First-principles data

The (100) surface plane of Ta$_2$C (ditantalum carbide) (Pnnm, orthorhombic) (2 Ta termination above C) was studied in r²SCAN, where its electron work function equals 4.8 eV. Within r²SCAN+rVV10, the vacancy-ordered double perovskite caesium hafnium iodide(331) surface (2 I (out of CsI$_3$) termination above CsI (out of CsI$_3$) and Hf, from the bulk band edges) is found to have an electron affinity (EA) of 3.7 eV. the Ag1 Au1 O4 Sr2(010) surface (C2/m, monoclinic) (a half layer of Sr termination above O) was studied in r²SCAN, where its theoretical electronic band gap of the surface equals 1.71 eV. Within r²SCAN with HSE06 band edges, a $\mathrm{V_{Zn}}$ center in calcite-type zinc(II) carbonate (growth conditions most conducive to defect formation) (remark: further charges may be stable) is found to have a formation energy with the Fermi level at midgap of 0.64 eV. the Ag1 Al1 Zr1(10-11) surface (P-6m2, hexagonal) (Al termination above Zr) was studied in r²SCAN, where its electron work function equals 4.2 eV. Within DD-RSH-CAM, a $\mathrm{Li_{Hg}}$ center in ordered Hg$_{0.5}$Cd$_{0.5}$O (C2/m, monoclinic) (remark: The perfect crystal gains by a distortion that a defect or a carrier set off in another calculation, so it is probably unstable at 0 K, and these numbers are for the undistorted form) is found to have a zero-phonon transition energy for electron capture by the q = 0 defect of 0.96 eV, a relaxation energy for electron capture in charge state 0 of 1.08 eV, an average phonon energy ⟨ħω⟩ for electron trapping at a defect of charge 0 of 35 meV, a lower bound to the Huang-Rhys S factor for electron capture at a centre in charge state 0 of 31.0 and a classical nonradiative multiphonon (NMP) barrier for electron capture in charge state 0 of 0.00 eV. O12 W4 Zr1 (I4/mmm, tetragonal) was studied in r²SCAN, where its distance between the nearest tungsten and oxygen atoms equals 1.90 angstrom and its distance between the nearest zirconium and oxygen atoms equals 2.30 angstrom. Within r²SCAN, a chemically disordered alloy of Co$_2$Fe$_{0.25}$V$_{0.75}$Al (Fm-3m, cubic) is found to have an average magnitude of the local Co spin moment (atomic spheres) of 1.16 Bohr magnetons and an average magnitude of the local Fe spin moment (atomic spheres) of 3.06 Bohr magnetons. The (110) surface plane of CrP$_4$ (chromium tetraphosphide) (C2/c, monoclinic) (a half layer of P termination above P) was studied in r²SCAN, where its atom-projected moment m of the Cr atoms closest to the surface equals 2.44 Bohr magnetons. A $\mathrm{Se_{W}}$ center in 2H-tungsten(IV) selenide was studied in HSE, where its zero-phonon line for hole capture in charge state -1 equals 0.89 eV, its Franck–Condon relaxation energy on hole trapping by the -1 charge state equals 0.04 eV, its vertical emission energy for radiative hole capture by the -1 state equals 0.86 eV and its emission linewidth at 300 K for hole capture by the -1 charge state equals 0.10 eV. Within HSE, a $\mathrm{Al_{Ge}}$ center in BaGe$_4$O$_9$ (barium tetragermanate) (P321, trigonal) (1a (0, 0, 0)) (remark: The perfect crystal gains by a distortion that a defect or a carrier set off in another calculation, so it is probably unstable at 0 K, and these numbers are for the undistorted form) is found to have an acceptor ionization energy (0/-) of 0.99 eV and an E$_{CBM}$ - E(0/-) of 4.25 eV. The (01-1) surface of Cu9O2(PO4)4(OH)2 (P-1) (ending in O over Cu) was studied in r²SCAN, where its filled surface-state position with respect to the VB maximum equals 0.10 eV, its empty surface state depth below E$_C$ equals 0.65 eV and its mean of the two principal surface stresses (tension positive) equals 1.1 N/m. Within r²SCAN with HSE06 band edges, a $\mathrm{Cu_{Cd}}$ center in Cu$_2$CdGeSe$_4$ (copper cadmium germanium selenide) (Pmn2$_1$, orthorhombic) (growth conditions most conducive to defect formation) is found to have a formation energy with the Fermi level at midgap of 0.32 eV. Within DD-RSH-CAM, a $\mathrm{P_{Ga}}$ center in ordered Ga$_{0.25}$Al$_{0.75}$P (P-43m, cubic) is found to have a zero-phonon line for hole capture in charge state +1 of 1.36 eV, a Franck–Condon relaxation energy on hole trapping by the +1 charge state of 0.25 eV, an avg. phonon energy (h⁺ capture at q = +1) of 42 meV, a lower bound on the Huang–Rhys factor S for hole capture in charge state +1 of 5.9, a ΔE$_b$ (classical, nonradiative hole capture, q = +1) of 1.22 eV and a vertical emission energy for radiative hole capture by the +1 state of 1.11 eV. A $\mathrm{Sn_{Bi}}$ center in Bi1 Ca2 Ga1 O6 (P2$_1$/c, monoclinic) was studied in r²SCAN with HSE06 band edges (remark: further charges may be stable), where its E(+/0) - E$_{VBM}$ equals 0.93 eV, its donor ionization energy (+/0) equals 1.82 eV, its acceptor ionization energy (0/-) equals 0.96 eV and its E$_{CBM}$ - E(0/-) equals 1.78 eV. A neutral $\mathrm{V_{O}}$ center in alpha-lead monoxide (O-rich conditions) was studied in r²SCAN+rVV10, where its defect formation enthalpy ΔH$_f$ equals 3.8 eV.